Computed values

SF₆/W(110), clean surface, associative (non-dissociative) adsorption at 0.88 nm⁻² | r²SCAN+rVV10 (remark: at best metastable, as a reacted form is lower in r2SCAN+rVV10) | net Bader charge on the adsorbate: -0.08 e | work function change on adsorption: -0.17 eV
cadmium telluride (CdTe) (space group F-43m), antiphase boundary with (110) as its boundary plane, laterally shifted from the ideal geometry, n = 10×10²⁰ cm⁻³ | PBEsol on r²SCAN geometries (remark: not checked against measurements) | fault energy: 643 mJ/m²
TiN(111), with a full layer of O in the places of the next N, and H on one O in three, reaction [C5H13O2Si]* + Ru(tmm)(CO)3 → [C5H13O2Si]Ru(tmm)(CO)2* + CO (Ru(tmm)(CO)3 = tricarbonyl(trimethylenemethane)ruthenium) at a full inhibitor layer of trimethoxy(propyl)silane (bound by Si(nPr)(OMe)3 + H* → SiC5H13O2* + CH4O; 1.8 per nm²), 1.62 nm² cell, gas at 10 Pa | transition-state theory on rev-vdW-DF2//r²SCAN+rVV10 (remark: not checked against measurements; with estimated vibrations) | log10 of the net rate per site in s⁻¹, ignoring competing reactions (150 °C): -19.8 | log10 of the net rate per site in s⁻¹, ignoring competing reactions (250 °C): -16.1 | log10 of the net rate per site in s⁻¹, ignoring competing reactions (350 °C): -13.6
bare NiSi(010), in the setting Pnma, whose b is the shortest axis versus amorphous SiO2 with 4.1 OH per nm², initial uptake of HfCl4 with no inhibitor, at 10 Pa precursor | transition-state theory on optB88-vdW//r²SCAN+rVV10 (no better than guessing on published processes) (remark: r2SCAN+rVV10 missed its lab check on sticking probabilities; first steps on ideal surfaces, not a film's selectivity; one patch of a glass that a learned potential made; the limits are for a further step that takes 1 s or no time; the slab has a lower form; this approach missed its lab check on selectivity; uptake on NiSi(010) may be too high) | lower limit of log10 of the uptake rate on NiSi(010) over that on SiO2 (150 °C): -3.2 | lower limit of log10 of the uptake rate on NiSi(010) over that on SiO2 (250 °C): -5.9 | lower limit of log10 of the uptake rate on NiSi(010) over that on SiO2 (350 °C): -7.6 | upper limit of log10 of the uptake rate on NiSi(010) over that on SiO2 (150 °C): 0.0 | upper limit of log10 of the uptake rate on NiSi(010) over that on SiO2 (250 °C): 0.0 | upper limit of log10 of the uptake rate on NiSi(010) over that on SiO2 (350 °C): 0.1
CHNH₂* → NH₂* + CH* on the Al-terminated γ-TiAl (110) surface | RPBE//rev-vdW-DF2 (remark: not checked against measurements) | reaction energy (each species adsorbed separately): -1.35 eV
monoclinic HfO2 (space group P21/c), Si on Hf's site next to interstitial N, charge 0, spin 1/2, about C1 symmetry, nucleus: Si with 4 O at 1.68 to 1.85 Å and 1 N at 1.87 Å, part of the defect, 1.87 Å from the atom with the most spin | HSE06 hybrid DFT (remark: this charge is never the stable one; the isotropic part lacks core polarization) | isotropic ²⁹Si hyperfine coupling a: 32.7 MHz | axial ²⁹Si hyperfine coupling b (A∥ = a + 2b): 0.62 MHz
single Ti-for-Si substitution 4.5 Å deep in the Mo/Si-terminated (110) slab of tetragonal MoSi₂ | rev-vdW-DF2 (remark: this method missed its lab check on pure metals) | substitution energy (Ti taken from solid Ti, Si returned to solid Si): 0.81 eV
H/Ge(110) (H-capped everywhere but the reacting site), band of the Si-H stretch of SiH2 bonded to Ge and Si (2 modes per cell) at the reacting site after the step Si2H6(g) → Si2H5* + H* (at two bonded surface atoms (bare Ge and bare Ge)), computational cell 1.4 nm² in area | rev-vdW-DF2 (remark: the product may have lower forms) | harmonic wavenumber (intensity-weighted mean): 2091 cm-1
amorphous SiO₂ surface bearing 4.1 OH groups per nm², bis(dimethylamino)dimethylsilane adsorbed, 1.45 nm² of surface per supercell | r²SCAN+rVV10 (remark: one patch of a glass that a learned potential made; the slab has a lower form) | change in the cell's dipole moment on adsorption (positive if its positive end points outward): 0.66 e Å | zero-point correction to the adsorption energy: 0.08 eV | harmonic entropy of adsorption (250 °C, 1 bar): -232 J/(mol K)
amorphous In2O3, O atom (bonded to 4 In at 2.15 to 2.32 Å), defect-free, quenched sample 1 | r2SCAN meta-GGA (remark: such values missed their lab check; a learned potential made the glass; the sign means little, as η is near 1) | quadrupole coupling C_Q of ¹⁷O: -1.36 MHz | field-gradient asymmetry η: 0.94
an interstitial O2 molecule in amorphous InGaZnO4 (cooled at 270 K/ps) | HSE06 (relaxed in HSE06) (remark: a learned potential made the glass; not checked against measurements, and a related check on crystals missed) | standard deviation over sites beside voids of the transition level (0/-2): 0.20 eV | standard deviation over sites beside voids of the transition level (0/-1): 0.26 eV | standard deviation over sites beside voids of the transition level (-1/-2): 0.28 eV
wurtzite AlN with Hf on 6.25% of the cation sites and compensating vacancies on 2.08% of the cation sites, (0001) film at 0% biaxial strain, one quasi-random Al44Hf3N48 cell | r2SCAN meta-GGA (remark: not checked against measurements) | longitudinal sound speed along c at open circuit: 9.62 km/s
amorphous layers of HfO₂ and SiO₂ between TiN(001) contacts with 1.7 × 10¹⁴ cm⁻² of additional oxygen, O atom (bonded to 3 Hf at 2.07 to 2.19 Å; 4.3 Å into the amorphous HfO2 from the electrode's outer plane) in a stack | PBEsol ΔSCF on r²SCAN geometries (remark: atoms' shifts narrowly missed their lab check; one small model of the interface; the shift's zero is unsure by a few tenths of an eV) | core-level O 1s binding-energy shift (relative to the mean line 3 to 5.5 Å from the metal in the amorphous HfO2): 0.06 eV | initial-state part of the O 1s shift (relative to the mean line 3 to 5.5 Å from the metal in the amorphous HfO2): 0.06 eV | final-state (screening) part of the O 1s shift (relative to the mean line 3 to 5.5 Å from the metal in the amorphous HfO2): 0.00 eV
Ge–O bond cleavage in Ge(OH)F₂-OGe(OH)₃ (a cluster model of GeO₂) by HCl in aqueous solution, associative mechanism, 3 additional explicit waters, preformed etchant complex at 1 mol/L | LC-ωPBE-D3(BJ)/SMD//B3LYP-D4 (remark: this method missed its lab check) | Gibbs energy of the third intermediate relative to the separated reactants (adduct, 25 °C): 1.6 kJ/mol | Gibbs energy of the fourth transition state relative to the separated reactants (Ge-O breaks, 25 °C): 10.6 kJ/mol | Gibbs energy of the product complex relative to the separated reactants (25 °C): -2.1 kJ/mol
titanium disilicide (TiSi₂) (space group Fddd), unsupported (001) film with a thickness of 0.64 nm, made, 3-atomic-layer slab with an ordered overlayer of 5.1 H atoms per nm² adsorbed on its upper surface, axes chosen so that a < b < c | r2SCAN meta-GGA | density of states at the Fermi level (per atom of the conductor): 0.501 states/(eV atom)
MoF₂_ads + H_ads → MoF_ads + HF_ads on Mo₂N(001) (β phase, Mo/N-terminated) | rev-vdW-DF2 | Mo-F distance in the transition state (breaking bond): 3.44 Å | F-H distance in the transition state (forming bond): 1.14 Å | magnitude of the transition state's imaginary frequency (rigid slab): 574 cm-1 | net Bader charge on the adsorbate in the transition state: -0.48 e | zero-point correction to the forward barrier: -0.07 eV
isolated Cr⁰–Ta⁰ atom pair, lowest-lying state found, taken as positive with the positive pole at Ta | scalar-relativistic r²SCAN | dipole moment (0.7 Å apart): 3.00 D | dipole moment (0.8 Å apart): -0.92 D | dipole moment (0.9 Å apart): -1.19 D | dipole moment (1 Å apart): -1.17 D | dipole moment (1.1 Å apart): -1.21 D | dipole moment (1.2 Å apart): -1.33 D
5-atom Cu nanocluster on OH- and H-functionalized Si(100)-(2×1) (one of each per dimer, all OH along one edge of the row), without surface reaction | DFT (PBEsol) (remark: the same calculation in r2SCAN+rVV10 missed its lab check; an atom lies within the surface; rests on an intact structure that is metastable against reacting with the surface; the flat form isn't level) | energy of the heaped or upright form less the flat-lying form: -0.25 eV
the reaction Al(CH3CH(CH2)CH3)2Cl* → Al(CH3CH(CH2)CH3)2* + Cl* on Al-terminated Al3Ti(110) | r²SCAN+rVV10//rev-vdW-DF2 (remark: this method puts whole depositions too far uphill) | reaction energy (each species adsorbed separately): 0.15 eV
gas-phase dissociation GeCl2(NCMe)⁺ → GeCl(NCMe) + Cl⁺, NCMe: acetonitrile | ωB97M-V//ωB97X-D3(BJ) (remark: not checked against measurements) | dissociation energy at 0 K: 8.62 eV
the product complex of the gas-phase silylation Ru(Me-amd)2(CO)2 + SiH4 → Ru(Me-amd)(SiH3)(CO)2 + HMe-amd, singlet; HMe-amd: N,N'-dimethylacetamidine, Me-amd: N,N'-dimethylacetamidinate | ωB97X-D3(BJ) | H-N distance (bond that the reaction forms): 1.02 Å | H-N Mayer bond order (bond that the reaction forms): 0.93
amorphous 2:1:3 indium-gallium-zinc oxide, In atom (bonded to 6 O; 3.59 Å from the defect) at an O vacancy (charge +2; the missing O was bonded to 1 In and 2 Zn; nearest metals Zn at 2.2 Å, Zn at 2.3 Å, In at 2.4 Å, Zn at 3.1 Å and In at 3.1 Å) | r2SCAN meta-GGA (remark: not checked against measurements; a learned potential made the glass; without the cell's charged background, about 0.2 eV higher per unit of positive charge; with the core hole its sign may differ) | initial-state In 1s binding-energy shift (relative to its element's mean in the defect-free film): 0.27 eV | initial-state In 1s binding-energy shift (relative to the same atom without the defect): 0.21 eV
the gas-phase dissociative ionization e⁻ + POF → PF + O⁺ + 2 e⁻ | CCSD(T)//ωB97X-D3(BJ) (remark: not checked against measurements) | thermochemical threshold energy at 0 K: 20.52 eV
C₅H₈NO₂⁻ anion in water, singlet; ligand, in any protonation state: L-prolinate | B3LYP-D4/C-PCM with no outer waters | highest harmonic wavenumber: 3527 cm-1